{"compound": "one Rh adatom on freestanding intact graphene with the in-plane lattice expanded by 2% biaxially", "method": "r2SCAN+rVV10", "remark": "this method missed its lab check", "binding energy (at its deepest site, against the free atom, positive if bound) [eV]": 1.60, "energy relative to the free atom (at the transition state for passing through) [eV]": 6.39, "energy relative to bulk Rh (at its deepest site) [eV]": 4.18, "energy relative to bulk Rh (at the transition state for passing through) [eV]": 12.18}
{"compound": "one Cr atom on free-standing monolayer h-BN with a single B vacancy, at 4% biaxial tension", "method": "rev-vdW-DF2 on r2SCAN+rVV10 geometries", "remark": "the same calculation in r2SCAN+rVV10 missed its lab check", "binding energy (at its deepest site, against the free atom, positive if bound) [eV]": 9.61, "energy relative to the free atom (at the transition state for passing through) [eV]": -9.00, "energy relative to an adatom on the pristine sheet (at its deepest site) [eV]": -9.32, "energy relative to an adatom on the pristine sheet (at the transition state for passing through) [eV]": -8.71}
{"compound": "Re single atom + 2 V_S (adjacent, both top layer) in free-standing 1H-MoS2 monolayer", "method": "HSE06+rVV10 on r2SCAN+rVV10 geometries", "remark": "the same calculation in r2SCAN+rVV10 missed its lab check; a second code binds it more weakly; a lower state that displaces an atom of the sheet isn't counted", "binding energy (at its deepest site, against the free atom, positive if bound) [eV]": 4.79}
{"compound": "single Ag atom on suspended 1H-MoS2 monolayer with a nearest opposite-face pair of S vacancies at 2% biaxial tension", "method": "rev-vdW-DF2 on r2SCAN+rVV10 geometries", "remark": "the same calculation in r2SCAN+rVV10 missed its lab check", "binding energy (at its deepest site, against the free atom, positive if bound) [eV]": 2.34, "energy relative to the free atom (at the transition state for passing through) [eV]": 0.53, "energy relative to an adatom on the pristine sheet (at its deepest site) [eV]": -1.78, "energy relative to an adatom on the pristine sheet (at the transition state for passing through) [eV]": 1.09}